When wolframite-type NiMoO₄ (P2/c, #13) ((001) plane strained biaxially by -2%) is calculated with PBEsol, the net magnetization is 0.33 Bohr magnetons per atom.
When ordered LiAlSe₀.₅S₁.₅ (P1, #1) is calculated with SOGGA11-X, the calculated band gap is 6.27 eV.
When ScGaB₂O₆ (R3̄, #148) is calculated with r2SCAN, the E_form is -2.81 eV per atom.
When Na₂HgBr₄ (Cmmm, #65) is calculated with PBEsol, the E_form is -1.21 eV per atom.
When Nb₃Si₂ (P4/mbm, #127) (5 GPa) is calculated with SCAN (remark: doubtful: the average over energy may be far from the value at the Fermi level itself, and can even change the other way), the average DOS within approximately ±0.2 eV of the Fermi level is 0.617 states/eV per atom.
We ran r2SCAN-L on RhCo₆Pt (P4/mmm, #123) (remark: doubtful: it includes the strain energy of another functional's geometry) and found that its E_form is 0.02 eV per atom.
When α-CF₄ is calculated with DD-PBE0, the calculated Eg (direct) is 17.31 eV.
When Cu4CdAl (C2/m) (on the lattice of Cu4ZnAl) is calculated with MVS, the average DOS within approximately ±0.2 eV of the Fermi level is 0.252 states/eV per atom.
When Ga₇As₆Sb (R3m, #160) is calculated with PET-OMat-S (machine-learned potential), the G_Hill is 36.40 GPa, the Hill-averaged Young's modulus is 89.89 GPa, the second-order elastic constant C11 is 110.1 GPa, the second-order elastic constant C12 is 32.33 GPa, the second-order elastic constant C13 is 26.18 GPa and the second-order elastic constant C33 is 118.9 GPa.
When V₂CS (P6₃/mmc, #194) is calculated with MS-PBEl, the cell volume per atom is 11.3 Å3/atom.
We ran MACE-MPA-0 (machine-learned potential) on SrPbO₂ (P3̄m1, #164) and found that its lowest ω_opt(Γ) (< 0 if imaginary) is 37.79 cm^-1.
When AgAuIn₂Te₄ (I4̄, #82) is calculated with PET-OMat-S+D3(BJ) (machine-learned potential) (remark: without LO-TO splitting), the highest phonon wavenumber at q = 0 (without LO–TO splitting) is 164 cm^-1.
When ordered Ba₀.₅Ca₀.₅ZrO₃ (Amm2, #38) (lattice fixed to that of BaCaTi₂O₆) is calculated with r2SCAN, the mean distance to the closest neighbouring atom is 2.059 Å and the average Zr-site bond length (6 nearest neighbors) is 1.980 Å.
When HfNiSi₃ (Cmmm, #65) is calculated with r2SCAN, the average DOS within approximately ±0.2 eV of the Fermi level is 0.189 states/eV per atom.
We ran HSE06 on InB₂NSb₂ (P3m1, #156) and found that its second-order elastic constant C33 is 238.8 GPa, its second-order elastic constant C44 is 51.50 GPa, its isotropic Poisson ratio (VRH) is 0.233, its polycrystalline longitudinal sound velocity is 5.573 km/s, its polycrystalline shear wave velocity is 3.290 km/s and its Debye temperature from elastic wave velocities is 418.9 K.
When RbCeTe2 (R-3m) is calculated with M05-2X, the largest atomic spin magnetic moment is 1.036 μ_B.
When Cr₇Se₈ (C2/m, #12) is calculated with PBEsol+DMFT, the calculated band gap is 0.00 eV.
When Hf2TiNi4Ge4 (Immm) is calculated with MACE-MPA-0 (machine-learned potential), the cell volume per atom is 14.7 Å3/atom.
We ran r2SCAN on CrPt5 (P4/mmm) (+1% biaxial strain in the (001) plane, other dimensions held) (remark: doubtful: the run may have ended in a false, metastable or unconverged electronic or spin state) and found that its average DOS within approximately ±0.2 eV of the Fermi level is 1.241 states/eV per atom and its largest atomic spin magnetic moment is 0.006 μ_B.
When β-WO₃ (Pbcn, #60) (8 GPa) is calculated with HSE06 (remark: doubtful: the result may have an error that comes from the set-up or the analysis), the direction-averaged hole mass mh (harmonic mean) is 1.708 m0.
We ran r2SCAN+D3(BJ) on C₆H₉N₃Se₂ (P2₁, #4) and found that its cell volume per atom is 12.5 Å3/atom.
We ran PET-OMAD-S (machine-learned potential) on NbV₅ (Cmmm, #65) and found that its G_Hill is 14.02 GPa, its Hill-averaged Young's modulus is 40.87 GPa, its isotropic Poisson ratio (VRH) is 0.457, its polycrystalline longitudinal sound velocity is 5.043 km/s, its polycrystalline shear wave velocity is 1.415 km/s and its Debye temperature from elastic wave velocities is 200.6 K.
When SbP (C2/m, #12) (0.5 GPa) is calculated with TM, the average DOS within approximately ±0.2 eV of the Fermi level is 0.216 states/eV per atom and the average electron speed at the Fermi level is 10.12 10⁵ m/s.
We ran PBEsol on chalcopyrite CuInS₂ (6 GPa) and found that its calculated Eg (direct) is 0.201 eV. Measurements on CuInS2 (chalcopyrite, I-42d) at ambient pressure find a band gap of 1.55 eV (direct).
We ran r2SCAN on Sr₂AuSbO₆ (C2/m, #12) (lattice fixed to that of Sr₂AuBiO₆) and found that its polycrystalline shear wave velocity is 2.467 km/s and its Debye temperature from elastic wave velocities is 331.5 K.
When TaWCo₃Ni₃ (Amm2, #38) is calculated with LDA, the average DOS within approximately ±0.2 eV of the Fermi level is 0.528 states/eV per atom.
We ran r2SCAN on ordered Mg₀.₁₂₅Zn₀.₈₇₅O (Cm, #8) ((100) plane strained biaxially by -1.6%) and found that its cell volume per atom is 11.7 Å3/atom.
When Sn₃O₄ (P2₁/c, #14) is calculated with LDA (remark: doubtful: it includes the strain energy of another functional's geometry), the E_form is -1.77 eV per atom.
When Ru₂Co₂Ag (I4mm, #107) is calculated with r2SCAN (remark: doubtful), the E_form is 0.36 eV per atom.
We ran PBEsol+U+SOC on YCu2As2 (P-3m1) and found that its average DOS within approximately ±0.2 eV of the Fermi level is 0.430 states/eV per atom.
When ScRhGa (Pnma, #62) is calculated with HSE06 (remark: doubtful: it includes the strain energy of another functional's geometry), the E_form is -1.03 eV per atom.
When C₇H₃F₂Sb (P2₁/m, #11) is calculated with PET-MAD-S 1.6+D3(BJ) (machine-learned potential), the E_form is -0.12 eV per atom.